Task: estimate the RPBE result for ordered NiGe0.5Si0.5 in P2_1/m (-0.8% (100) biaxial strain).
Answer: calculated bandgap 0.00 eV